Simulation summary

cubic ErGa3 (space group Pm-3m)
functional: anisotropic Eliashberg theory in r²SCAN
superconducting temperature by anisotropic Eliashberg theory in r2SCAN: 3.3 K

Ni3In2Ga (space group P-6m2)
functional: r²SCAN
phonon-limited resistivity at 300 K along the best direction in r2SCAN: 3.55 μΩ cm
ratio of the highest to the lowest resistivity by direction in r2SCAN: 7.54
phonon-limited resistivity at 77 K by Ziman's formula in r2SCAN: 1.34 μΩ cm
rise of the phonon-limited resistivity with temperature at 300 K in r2SCAN: 0.361 % per K
Drude lifetime of the electrons at 300 K in r2SCAN: 20.7 fs
plasma energy in r2SCAN: 5.29 eV

orthorhombic GaAlO3 (space group Pna21)
functional: r²SCAN
shear modulus: 91 GPa
Young's modulus: 240 GPa

CaBeTi2O6 (space group Pmc21)
functional: r²SCAN
net magnetic moment: 0.0 μB/atom

ZnAl3ON3 (space group P3m1), temperature: 300, grain: 20
functional: Boltzmann equation in PET-MAD, on a structure that the potential relaxed and DFT didn't
mean lattice thermal conductivity in grains of 20 nm at 300 K by the Boltzmann equation in a learned potential: 14.65 W/(m K)

orthorhombic La2MgO4 (space group Pbam)
functional: r²SCAN
net magnetic moment: 0.0 μB/atom

BaPdP2O7 (space group C2/m)
functional: r²SCAN+rVV10
density: 4.32 g/cm³
energy above competing phases: 33 meV/atom
cohesive energy: 5.44 eV/atom

hexagonal NaNbO2 (space group P63/mmc)
functional: HSE06
computed least direct gap: 2.41 eV
computed band gap with spin-orbit coupling: 2.26 eV

hexagonal ScTiB4 (space group P6/mmm), spin-orbit: if heavy
functional: phonons alone in r²SCAN, at 300 K
phonon-limited resistivity at 300 K in r2SCAN, with any correction for spin-orbit coupling: 7.11 μΩ cm
mean free path of electrons at 300 K in r2SCAN, with any correction for spin-orbit coupling: 17.3 nm

tetragonal YB2C2 (space group I4/mcm)
functional: phonons alone in PBEsol, at 300 K
mean free path of electrons at 300 K: 11.1 nm

K4Te3S3 (space group P1)
functional: r²SCAN+rVV10
formation energy: -0.9 eV/atom

cubic Cs2KSb (space group F-43m)
functional: r²SCAN+rVV10
shear modulus: 8 GPa
Young's modulus: 20 GPa